zinc-blende GaN (F-43m, #216), -1% biaxial strain in the (110) plane
functional: GFN1-xTB (tight binding)
total energy per atom referenced to zero strain: 1.650 meV atom⁻¹
average in-plane normal stress (+ tensile, − compressive): -2.078 GPa

AlZnAsS (R3m, #160), +2% biaxial strain in the (10-10) plane
functional: r²SCAN
total energy per atom referenced to zero strain: 7.649 meV atom⁻¹
average in-plane normal stress (+ tensile, − compressive): 2.823 GPa

barium zinc oxide BaZnO2 (Cmcm, #63), +2% biaxial strain in the (010) plane
functional: AM05
total energy per atom referenced to zero strain: 5.601 meV atom⁻¹
average in-plane normal stress (+ tensile, − compressive): 3.168 GPa

ordered MgAs0.5P3.5 (P1, #1), -1% biaxial strain in the (001) plane
functional: r2SCAN+D3(BJ)
total energy per atom referenced to zero strain: 1.542 meV atom⁻¹
average in-plane normal stress (+ tensile, − compressive): -1.264 GPa